Crystal, Method, Remark, Bond dissociation energy at 0 K [eV]
B(SiCl3)Cl2 → B(SiCl3)Cl + Cl (gas phase), r²SCAN-D4//ωB97X-D3(BJ), not checked against measurements, 4.96
RuClBr3 → RuBr3 + Cl (gas phase), PBE0-D3(BJ)//ωB97X-D3(BJ), not checked against measurements, 2.52
the gas-phase dissociation GeCl(OH)2 → GeCl(OH) + OH, r²SCAN-D4//ωB97X-D3(BJ), not checked against measurements, 2.20
gas-phase dissociation SiH(NHtBu) → Si(NHtBu) + H, r²SCAN-D4//ωB97X-D3(BJ), not checked against measurements, 3.06
gas-phase dissociation GeH2(iPr) → GeH2 + iPr, B2GP-PLYP-D3(BJ)//ωB97X-D3(BJ), not checked against measurements, 1.91
reaction Ru(OAc)(g) → Ru(g) + OAc(g), CCSD(T)//ωB97X-D3(BJ), not checked against measurements; an atom's spin-orbit lowering may be too small, 3.69
gas-phase dissociation Ru(EtCp) → Ru + EtCp, B2GP-PLYP-D3(BJ)//ωB97X-D3(BJ), not checked against measurements; an atom's spin-orbit lowering may be too small, 3.44
reaction IrH(g) → Ir(g) + H(g), ωB97M-V//ωB97X-D3(BJ), "not checked against measurements; includes a large, rough spin-orbit shift", 3.03
the gas-phase dissociation WO3 → WO2 + O, CCSD(T)//ωB97X-D3(BJ), not checked against measurements, 6.11
the gas-phase dissociation RhOCl2 → RhOCl + Cl, r²SCAN-D4//ωB97X-D3(BJ), not checked against measurements, 3.21
the gas-phase dissociation Ta(allyl)Cl4 → Ta(allyl)Cl3 + Cl, B2GP-PLYP-D3(BJ)//ωB97X-D3(BJ), not checked against measurements, 3.43
CrOF → CrO + F (gas phase), PBE0-D3(BJ)//ωB97X-D3(BJ), not checked against measurements, 5.42
loss of NH3 from Fe(CO)4(NH3) to give Fe(CO)4 in the gas phase, PBE0-D3(BJ)//ωB97X-D3(BJ), not checked against measurements; the double hybrid and the other functionals disagree; a ground state's spin is unsure, 0.91
gas-phase dissociation Ti(OiPr) → Ti + OiPr, B2GP-PLYP-D3(BJ)//ωB97X-D3(BJ), not checked against measurements; a ground state's spin is unsure, 3.94
the gas-phase dissociation WHCl → WCl + H, PBE0-D3(BJ)//ωB97X-D3(BJ), not checked against measurements, 2.89
loss of CO from BH(CO) to give BH in the gas phase, PBE0-D3(BJ)//ωB97X-D3(BJ), not checked against measurements, 2.60